Calculated properties

CrSeI (P21/m) by SCAN+rVV10 => calculated largest spacing between adjacent energy levels near the Fermi level 1.153 eV, calculated energy gap between occupied and unoccupied states 1.153 eV